HfNb₃O₈ [Pmmm]
functional: MACE-MPA-0 (machine-learned potential)
bulk modulus: 218 GPa